When an In atom (bonded to 4 O; 3.92 Å from the defect) at an O vacancy (charge +2; the missing O was bonded to 1 In, 2 Ga and 1 Zn; nearest metals Zn at 2.4 Å, Ga at 2.5 Å, In at 2.8 Å, Ga at 2.9 Å and Ga at 3.5 Å) in amorphous In-Ga-Zn oxide (In:Ga:Zn = 3:2:1) is calculated with LAK on r2SCAN geometries (remark: such values missed their lab check, which had only other elements; a learned potential made the glass; the sign means little, as η is near 1), the nuclear quadrupole interaction constant C_Q(¹¹⁵In) is 271 MHz.

When Al diffusion along the coincidence interface of Cu(111) with Ti(0001) (CSL-type match of 4:3 surface cells, in-plane rotation 30°, Ti strain -0.6% and -0.6%) is calculated with RPBE (remark: the same calculation in r2SCAN missed its lab check; an idealized interface), the migration barrier of the Al_Cu–V_Cu complex in the [-101] direction is 0.70 eV and the migration barrier of the Al_Cu–V_Cu complex in the [1-21] direction is 0.70 eV.

We ran ωB97X-D3(BJ) on the reactant complex of the gas-phase protolysis PtClF(CO)2 + HF → PtF2(CO)2 + HCl (singlet) and found that its Pt–Cl distance (bond broken in the reaction) is 2.27 Å, its Mayer bond order of the reaction's scissile Pt–Cl bond is 0.84, its H–F distance (bond broken in the reaction) is 0.96 Å, its Mayer bond order of the reaction's scissile H–F bond is 0.87, its separation of the platinum and fluorine atoms between which the reaction forms a bond is 3.44 Å and its Mayer bond order of the new Pt–F bond made by the reaction is 0.03.

When the reaction MoH2Cp2* → MoH2(cyclo[CCHCHCHCH])(Cp)* + H* on Si-terminated tetragonal MoSi2(112) precovered with 6.1 Cl per nm² (slab cell with a surface area of 1.65 nm²) is calculated with r2SCAN+rVV10//rev-vdW-DF2 (remark: the same calculation in rev-vdW-DF2 missed its lab check on clean surfaces' barriers; the surface itself rearranges; includes a transfer of charge that depends on the cell, and is probably overstated; the layer rearranges into a higher form than its reference, and a lower one may exist; the search may have missed a lower arrangement of the layer; may include a further rebuilding of the surface), the activation energy from the adsorbed reactant is 1.90 eV.

We ran PBEsol ΔSCF on r2SCAN geometries on the hafnium–tantalum complex (Hf_Zr–Ta_Zr) in monoclinic zirconium dioxide (charge +1, atom: Ta with 7 O at 1.94 to 2.22 Å, part of the defect) (remark: such values missed their lab check, which had only other elements; the frozen core may make Ta's shifts 10 to 20% too large) and found that its ΔE_B(Ta 4f) relative to Ta_Zr (q = +1) is -0.01 eV.

We ran r2SCAN+rVV10 on an O vacancy near the interface of amorphous Al2O3 on amorphous SiO2 (6.1 Å into the amorphous SiO2 from interface 1, total charge 0, reaction: among the atoms of Si-Si + H2O, a step that breaks O-H and forms Si-H) (remark: one path at one site in one model; a more direct path may be much lower; may include a change elsewhere in the stack; the start is hardly a minimum; the top is that of the reactants' approach, before the bond breaks; the bond breaks after this top; not checked against measurements) and found that its barrier for the forward reaction is 0.02 eV.

When the bimolecular gas-phase exchange HfH(CH3O)3 + AlH3 → HfH2(CH3O)2 + AlH2(CH3O) is calculated with ωB97M-V//ωB97X-D3(BJ), the quantum tunnelling correction factor at 100 °C from the Eckart model for the highest transition state is 1, the quantum tunnelling correction factor at 200 °C from the Eckart model for the highest transition state is 1, the quantum tunnelling correction factor at 300 °C from the Eckart model for the highest transition state is 1 and the quantum tunnelling correction factor at 400 °C from the Eckart model for the highest transition state is 1.

We ran DFT-r2SCAN on an O atom (bonded to 1 In and 2 Ga; 3.89 Å from the defect) at interstitial H (charge +1; as a hydroxyl; nearest metals Ga at 2.6 Å, Ga at 2.6 Å, Ga at 2.7 Å, Ga at 3.1 Å and In at 3.3 Å) in non-crystalline In-Ga oxide of metal composition In:Ga = 1:2 (remark: not checked against measurements; a learned potential made the glass; includes a lasting rearrangement of the glass; without the cell's charged background, about 0.2 eV higher per unit of positive charge; with the core hole its sign may differ) and found that its initial-state oxygen 1s core-electron binding energy minus its mean value in the film without defects is 0.22 eV and its initial-state O 1s core-level shift (CLS) from the same atom's binding energy in the pristine structure is 0.00 eV.

We ran DFT-r2SCAN on an O atom (bonded to 1 In and 2 Ga; 3.67 Å from the defect) at an O vacancy holding one H (charge -1; as H on metal; the missing O was bonded to 1 In and 2 Ga; nearest metals In at 1.8 Å, Ga at 1.8 Å, Ga at 2.4 Å, Zn at 2.8 Å and In at 2.9 Å) in In-Ga-Zn oxide (amorphous, 2:3:1 metal atomic ratio) (remark: not checked against measurements; a learned potential made the glass; metals trap two of the electrons, and in HSE06 such forms are almost never as stable as charge +1; without the cell's charged background, about 0.2 eV higher per unit of positive charge; with the core hole its sign may differ) and found that its initial-state oxygen 1s core-electron binding energy minus its mean value in the film without defects is -0.03 eV and its initial-state O 1s core-level shift (CLS) from the same atom's binding energy in the pristine structure is 0.02 eV.

When the reaction Mo(CH2CHCH2)Cp(CO)2* → Mo(CH2CCH2)Cp(CO)2* + H* on Mo(321) precovered with 1.8 (Cp) per nm² (slab cell with a surface area of 1.67 nm²) is calculated with RPBE//rev-vdW-DF2 (remark: an adsorbate's ring lies on the surface, and has nearly left its metal; it may split as it lands), the activation energy from the adsorbed reactant is 1.03 eV.

When an O atom (in a molecule with no bond to the surface; bonded to C; accepting an H bond from O) of intact adsorbed CF3COOH on trimethylsilylated α-cristobalite SiO2(101) (2.4 OSiMe3/nm², 2.4 OH/nm²) (areal coverage of 0.61 per square nanometer) is calculated with r2SCAN+rVV10 (remark: one of several forms of this termination; at best metastable, as a reacted form is lower), the length of the O–C bond is 1.21 Å, the r(H···A) as hydrogen-bond acceptor from O–H is 1.80 Å and the z coordinate relative to the highest non-hydrogen atom of the slab without adsorbate is -1.7 Å.

We ran r2SCAN on r2SCAN+rVV10 geometries on one Kr atom in vitreous Al3O3N (remark: not checked against measurements; a learned potential made the glass; in some cells a lower path may be missing, or what the saddle joins is unconfirmed, or the top is approximate, as no saddle converged, or the gas only turns or shifts at the saddle, or one of the path's saddles is unconfirmed, so the barrier may be too low) and found that its gas permeation barrier, taken as the maximum insertion energy along the easiest path through the glass with respect to the free gas (median of 5 supercells) is 7.03 eV and its median percolation barrier for diffusion through 5 glass cells, each measured from its deepest site is 4.48 eV.